Computed values

When Ni2Al3 [I4/mmm] is calculated with PET-OMat-S (machine-learned potential), the V/N is 12.8 Å³/atom.
When C2H4Sb4 [Cc] (under an applied pressure of 3 GPa) is calculated with HSE06+D3(BJ), the V/N is 14.9 Å³/atom.
When V2CrCN2 [Fmmm] (-0.5% equibiaxial strain in (001)) is calculated with MACE-MPA-0 (machine-learned potential), the strain energy Es is 0.902 meV atom⁻¹ and the mean in-plane stress (negative in compression) is -3.392 GPa.
We ran r2SCAN meta-GGA on Ga2BN3 [Imm2] and found that its V/N is 9.4 Å³/atom.
We ran MACE-MPA-0+D3(BJ) (machine-learned potential) on InHg2AgS4 [Pmn21] and found that its arithmetic mean of the Voigt and Reuss shear moduli is 10.69 GPa, its E_Hill is 30.04 GPa, its VRH Poisson's ratio is 0.405, its longitudinal sound speed in the polycrystalline material is 3.295 km/s, its transverse wave speed cT in a polycrystalline solid is 1.316 km/s and its elastic-constant Debye temperature TD is 151.2 K.
We ran DFT (PBEsol) on GaAl2N3 [Imm2] (remark: doubtful) and found that its harmonic average of the effective mass of holes over crystal directions is 0.574 m₀.
When SnNb7 [I4/mmm] (+2.4% equibiaxial strain in (110)) is calculated with r2SCAN meta-GGA, the εzz (z normal to the (110) plane) is -2.884 %.
We ran HSE06 hybrid DFT on ordered PdSe0.5S1.5 [P21] (remark: doubtful: it includes the strain energy of another functional's geometry) and found that its enthalpy of formation is -0.39 eV/atom.
When H4MnP3NS6 [R3] is calculated with HISS, the computed Eg is 3.59 eV.
When Pb4MgSSe4 [I4/m] (-1% equibiaxial strain in (001)) is calculated with HSE06 hybrid DFT (remark: doubtful: the k-points may have missed a band edge, or a crossing of bands), the computed minimum vertical band gap is 1.452 eV.
When Nb2TaSi6 [I212121] (ordering with I212121 symmetry, 33% of pairs unlike) is calculated with r2SCAN+rVV10, the computed Eg is 0.00 eV.
When Fe2Si [P4/mmm] (moments aligned ferromagnetically) is calculated with DFT (PBEsol), the DOS within ~0.4 eV of EF is 0.731 states/eV per atom, the spin polarization near EF is 27.39 % and the maximum site-projected spin moment is 2.601 μB.
We ran r2SCAN+D3(BJ) on Sn2VS4Se2 [Cm] (ferromagnetic (001) sheets with alternating magnetization) and found that its net magnetization is 0.00 μB/atom.
When C2N2O6S2 [C2/c] (under an applied pressure of 6 GPa) is calculated with HSE06+D3(BJ), the computed Eg is 5.27 eV.
We ran r2SCAN meta-GGA on Ga2MnV3C2 [P3m1] and found that its net magnetization is 0.34 μB/atom.
When Ga5Fe [I4/mcm] is calculated with DFT (PBEsol), the transverse wave speed cT in a polycrystalline solid is 1.930 km/s and the elastic-constant Debye temperature TD is 259.8 K.